Calculated properties

Task: estimate the optB88-vdW result for CaSr$_3$Zn$_2$ (space group P4mm) (with the lattice vectors of BaSr$_3$Zn$_2$).
Answer: density of states within about 0.2 eV of the Fermi energy 0.873 states/eV per atom

Q: What does optB88-vdW give for Ta$_3$Al$_2$ (space group P4/mbm)?
A: The density of states within about 0.2 eV of the Fermi energy is 0.327 states/eV per atom.

Q: What does WC give for Pt$_2$Al$_3$ (space group P$\bar{3}$m1)?
A: The density of states within about 0.2 eV of the Fermi energy is 0.174 states/eV per atom.

Q: What does HSE06 hybrid DFT give for A15 V$_3$Au (+1.6% biaxial strain parallel to (110))?
A: The density of states within about 0.2 eV of the Fermi energy is 0.778 states/eV per atom, the energy difference ΔE with respect to the unstrained lattice is 8.434 meV atom⁻¹ and the mean in-plane stress (negative in compression) is 5.912 GPa.

Q: What does r2SCAN meta-GGA give for Ti$_2$IrSi$_5$ (space group C222) (with the lattice vectors of Ti$_2$IrAl$_5$)?
A: The density of states within about 0.2 eV of the Fermi energy is 0.529 states/eV per atom.

Q: What does rev-vdW-DF2 give for Mg$_5$Sc$_3$ (space group I4/mmm)?
A: The density of states within about 0.2 eV of the Fermi energy is 0.924 states/eV per atom.

Task: estimate the revTPSS result for HfTiP (space group P$\bar{6}$2m).
Answer: density of states within about 0.2 eV of the Fermi energy 0.883 states/eV per atom

Task: estimate the WC result for fcc Pt.
Answer: density of states within about 0.2 eV of the Fermi energy 1.785 states/eV per atom, mean Fermi velocity ⟨v$_F$⟩ 4.339 10⁵ m/s, isotropically averaged Drude plasma energy 8.855 eV and bulk resistivity × MFP, directional mean 3.464 10⁻¹⁶ Ω m²
As measured, it has a plasma energy of 5.1 eV.

Task: estimate the HSE06 hybrid DFT result for TiV$_2$Si$_2$ (space group P4/mbm).
Answer: density of states within about 0.2 eV of the Fermi energy 0.206 states/eV per atom

Q: What does r2SCAN+SOC give for MgSn$_4$Se$_5$ (space group R$\bar{3}$m)?
A: The density of states within about 0.2 eV of the Fermi energy is 0.025 states/eV per atom.

Q: What does optB88-vdW give for MnZnGa (space group P4/nmm)?
A: The density of states within about 0.2 eV of the Fermi energy is 0.654 states/eV per atom, the electron spin polarization in an energy window around E$_F$ is -38.53 % and the largest on-site spin moment is 2.596 μB.

Task: estimate the DFT-LDA result for NiSbO2 (space group C2221) (+3% uniaxial strain along [100]).
Answer: density of states within about 0.2 eV of the Fermi energy 0.269 states/eV per atom, electron spin polarization in an energy window around E$_F$ -89.77 % and largest on-site spin moment 0.867 μB

Task: estimate the HSE06 hybrid DFT result for Mo (space group Fd$\bar{3}$m).
Answer: density of states within about 0.2 eV of the Fermi energy 0.933 states/eV per atom

Q: What does SCAN+rVV10 give for MnPt5 (space group Cmmm)?
A: The density of states within about 0.2 eV of the Fermi energy is 0.761 states/eV per atom, the electron spin polarization in an energy window around E$_F$ is 19.80 % and the largest on-site spin moment is 4.100 μB.

Q: What does vdW-DF2 give for V$_2$ZnPd$_5$ (space group I4/mmm)?
A: The density of states within about 0.2 eV of the Fermi energy is 1.217 states/eV per atom, the electron spin polarization in an energy window around E$_F$ is 88.79 % and the largest on-site spin moment is 2.012 μB.

Task: estimate the MS1 result for Y$_2$InSn (space group Amm2).
Answer: density of states within about 0.2 eV of the Fermi energy 0.680 states/eV per atom and mean Fermi velocity ⟨v$_F$⟩ 3.879 10⁵ m/s

Task: estimate the DFT (PBEsol) result for epsilon-Au$_3$In (-3% uniaxial deformation along [001], cell otherwise fixed).
Answer: density of states within about 0.2 eV of the Fermi energy 0.317 states/eV per atom and uniaxial stress (tension positive) -5.761 GPa

Q: What does r2SCAN meta-GGA give for RhB (space group P$\bar{6}$m2)?
A: The density of states within about 0.2 eV of the Fermi energy is 0.304 states/eV per atom, the mean Fermi velocity ⟨v$_F$⟩ is 3.331 10⁵ m/s, the arithmetic mean of the Voigt and Reuss shear moduli is 65.87 GPa, the modulus of elasticity (Hill average) is 183.4 GPa, the C$_{11}$ is 324.4 GPa and the C$_{12}$ is 280.2 GPa.

Task: estimate the HSE06 hybrid DFT result for Heusler LiPd$_2$Si.
Answer: density of states within about 0.2 eV of the Fermi energy 0.332 states/eV per atom and mean Fermi velocity ⟨v$_F$⟩ 9.592 10⁵ m/s

Task: estimate the LDA (VWN) result for CoAuP (space group P4/nmm).
Answer: density of states within about 0.2 eV of the Fermi energy 0.809 states/eV per atom

Q: What does r2SCAN meta-GGA give for Ta3Mo (space group Cmcm)?
A: The density of states within about 0.2 eV of the Fermi energy is 0.970 states/eV per atom.

Q: What does r2SCAN meta-GGA give for HfRu$_2$B$_2$ (space group I4/mmm)?
A: The density of states within about 0.2 eV of the Fermi energy is 0.570 states/eV per atom.

Q: What does DFT-LDA give for SrYIr$_4$ (space group F$\bar{4}$3m) (with the lattice vectors of CaYIr$_4$)?
A: The density of states within about 0.2 eV of the Fermi energy is 0.917 states/eV per atom.

Q: What does r2SCAN meta-GGA give for VNi2Ga (space group Fm-3m)?
A: The density of states within about 0.2 eV of the Fermi energy is 0.776 states/eV per atom and the mean Fermi velocity ⟨v$_F$⟩ is 2.635 10⁵ m/s.

Q: What does r2SCAN-L give for Pd$_5$Sn (space group C2/m)?
A: The density of states within about 0.2 eV of the Fermi energy is 0.573 states/eV per atom.

Task: estimate the r2SCAN meta-GGA result for RhCu (space group P4/mmm).
Answer: density of states within about 0.2 eV of the Fermi energy 1.008 states/eV per atom, mean Fermi velocity ⟨v$_F$⟩ 3.897 10⁵ m/s, electron spin polarization in an energy window around E$_F$ -48.30 %, largest on-site spin moment 0.860 μB, isotropically averaged Drude plasma energy 6.875 eV and free-carrier plasma energy in the ab plane 7.204 eV

Task: estimate the r2SCAN meta-GGA result for Au$_2$InSn (space group I$\bar{4}$m2) (with the lattice vectors of Au$_2$PdSn).
Answer: density of states within about 0.2 eV of the Fermi energy 0.321 states/eV per atom, mean Fermi velocity ⟨v$_F$⟩ 11.53 10⁵ m/s, isotropically averaged Drude plasma energy 8.560 eV, free-carrier plasma energy in the ab plane 8.728 eV, unscreened plasma frequency along c 8.213 eV and bulk resistivity × MFP, directional mean 8.339 10⁻¹⁶ Ω m²

Q: What does DFT-LDA give for Ti$_2$NiGa (space group P4/mmm)?
A: The density of states within about 0.2 eV of the Fermi energy is 0.918 states/eV per atom and the mean Fermi velocity ⟨v$_F$⟩ is 2.645 10⁵ m/s.

Task: estimate the HSE06 hybrid DFT result for Hf2SiB6 (space group P6/mmm).
Answer: density of states within about 0.2 eV of the Fermi energy 0.159 states/eV per atom, arithmetic mean of the Voigt and Reuss shear moduli 170.8 GPa, modulus of elasticity (Hill average) 398.5 GPa, C$_{11}$ 458.9 GPa, C$_{12}$ 131.0 GPa and C$_{13}$ 79.01 GPa

Task: estimate the BEEF-vdW result for CuLi (space group Pm$\bar{3}$m).
Answer: density of states within about 0.2 eV of the Fermi energy 0.299 states/eV per atom

Q: What does DFT (PBEsol) give for ZrIrGa$_5$ (space group P4/mmm)?
A: The density of states within about 0.2 eV of the Fermi energy is 0.376 states/eV per atom, the arithmetic mean of the Voigt and Reuss shear moduli is 50.19 GPa, the modulus of elasticity (Hill average) is 132.7 GPa, the C$_{11}$ is 204.7 GPa, the C$_{12}$ is 58.84 GPa and the C$_{13}$ is 99.27 GPa.

Task: estimate the DFT (PBEsol) result for RuPdZnGa (space group F$\bar{4}$3m).
Answer: density of states within about 0.2 eV of the Fermi energy 0.342 states/eV per atom, mean Fermi velocity ⟨v$_F$⟩ 6.292 10⁵ m/s, arithmetic mean of the Voigt and Reuss shear moduli 86.35 GPa, modulus of elasticity (Hill average) 226.2 GPa, C$_{11}$ 283.6 GPa and C$_{12}$ 155.9 GPa